{"compound": "Cs2AgGaCl6(1 1 0) slab", "space_group": "Fm-3m", "system": "thickness t = 7.2 Å", "method": "r²SCAN+SOC", "remark": "doubtful: it includes the strain energy of another functional's geometry", "γ_surf [J/m²]": 0.2}
{"compound": "V5Pd(1 0 0) slab", "space_group": "C2/m", "system": "thickness t = 13.3 Å", "method": "r²SCAN+SOC", "remark": "doubtful: it includes the strain energy of another functional's geometry", "γ_surf [J/m²]": 3.1}
{"compound": "hR24-tungsten triboride(10-10) slab", "space_group": "R-3m", "system": "thickness t = 4.5 Å", "method": "PBEsol", "γ_surf [J/m²]": 3.8}
{"compound": "Y3CuGa2Al3(10-10) slab", "space_group": "P-62m", "system": "thickness t = 12.0 Å", "method": "PBEsol", "γ_surf [J/m²]": 1.4}
{"compound": "KAuS3(0 0 1) slab", "space_group": "C2/c", "system": "thickness t = 6.9 Å", "method": "r2SCAN", "γ_surf [J/m²]": 0.1}
{"compound": "LaCoC(0 0 1) slab", "space_group": "P21/c", "system": "thickness t = 11.1 Å", "method": "HSE06", "remark": "doubtful: it includes the strain energy of another functional's geometry", "γ_surf [J/m²]": 1.3}
{"compound": "V2CSn MAX phase(11-20) slab", "space_group": "P63/mmc", "system": "thickness t = 4.6 Å", "method": "HISS", "remark": "doubtful: it includes the strain energy of another functional's geometry", "γ_surf [J/m²]": 2.1}
{"compound": "TiAgCuAl(1 1 0) slab", "space_group": "P4mm", "system": "thickness t = 4.0 Å", "method": "TM", "remark": "doubtful: it includes the strain energy of another functional's geometry", "γ_surf [J/m²]": 1.9}
{"compound": "TaMnGe", "space_group": "P-62m", "system": "(10-10) surface, 11.1 Å film", "method": "HSE12s", "remark": "doubtful: it includes the strain energy of another functional's geometry", "γ_surf [J/m²]": 2.5}
{"compound": "ScAgTe2O8(0 1 0) slab", "space_group": "Cmmm", "system": "thickness t = 3.6 Å", "method": "MACE-MPA-0 (machine-learned potential)", "γ_surf [J/m²]": 0.4}
{"compound": "Ba2MgF6(1 0 0) slab", "space_group": "I4/mmm", "system": "thickness t = 4.0 Å", "method": "PBEsol", "γ_surf [J/m²]": 0.4}
{"compound": "wurtzite aluminium phosphide(11-20) slab", "space_group": "P63mc", "system": "thickness t = 15.4 Å", "method": "PET-OMAD-S+D3(BJ) (machine-learned potential)", "γ_surf [J/m²]": 1.2}
{"compound": "PdTl2Br2Cl4(1 0 0) slab", "space_group": "I4/mmm", "system": "thickness t = 13.9 Å", "method": "PET-MAD-S 1.6 (machine-learned potential)", "γ_surf [J/m²]": 0.1}
{"compound": "ScTi2Zn6", "space_group": "P6/mmm", "system": "(10-10) surface, 12.7 Å film", "method": "PET-MAD-S 1.6 (machine-learned potential)", "γ_surf [J/m²]": 1.7}
{"compound": "WIr8(0 0 1) slab", "space_group": "I4/mmm", "system": "thickness t = 7.7 Å", "method": "HSE06", "remark": "doubtful: it includes the strain energy of another functional's geometry", "γ_surf [J/m²]": 3.7}
{"compound": "Sc2Pd3Sn2(11-20) slab", "space_group": "R3m", "system": "thickness t = 4.5 Å", "method": "HSE06", "remark": "doubtful: it includes the strain energy of another functional's geometry", "γ_surf [J/m²]": 1.2}
{"compound": "Ag3Sn(0001) slab", "space_group": "P63/mmc", "system": "thickness t = 4.7 Å", "method": "PBEsol", "γ_surf [J/m²]": 0.8}
{"compound": "ordered Mg0.2Cd0.8O(1 0 0) slab", "space_group": "I-4", "system": "thickness t = 7.8 Å", "method": "r2SCAN", "remark": "doubtful: it includes the strain energy of another functional's geometry", "γ_surf [J/m²]": 1.6}
{"compound": "La2Pt3NiIn2", "space_group": "P3m1", "system": "(11-20) surface, 9.1 Å film", "method": "r²SCAN+rVV10", "remark": "doubtful: it includes the strain energy of another functional's geometry", "γ_surf [J/m²]": 1.4}
{"compound": "MgCdTe2", "space_group": "C2/m", "system": "(010) surface, 10.5 Å film", "method": "r2SCAN", "γ_surf [J/m²]": 0.5}
{"compound": "CaLa2Ir(11-20) slab", "space_group": "R-3m", "system": "thickness t = 4.1 Å", "method": "BEEF-vdW", "remark": "doubtful: it includes the strain energy of another functional's geometry", "γ_surf [J/m²]": 0.8}
{"compound": "Pb2SSe", "space_group": "P4/nmm", "system": "(101) surface, 12.3 Å film", "method": "PBEsol", "γ_surf [J/m²]": 0.4}
{"compound": "Ti2Ni3Si4(11-20) slab", "space_group": "P-3m1", "system": "thickness t = 3.8 Å", "method": "PBEsol", "γ_surf [J/m²]": 1.9}
{"compound": "CdSe", "space_group": "P42/mnm", "system": "(001) surface, 10.8 Å film", "method": "LDA", "remark": "doubtful: it includes the strain energy of another functional's geometry", "γ_surf [J/m²]": 0.4}